Calculated properties

At the the study of adsorption in HSE06+D4 (starting from r²SCAN's structures) level, the BaGa2As2 (121) surface (space group P21/c) shows an adsorption energy of O by HSE06+D4 of -0.43 eV, an adsorption energy of S by HSE06+D4 of -1.15 eV and an adsorption energy of O less that of S by HSE06+D4 of 0.722 eV.
According to r2SCAN, Gd2OsAg (space group P4/mmm) has a shear modulus of 36 GPa and a Young's modulus of 93 GPa.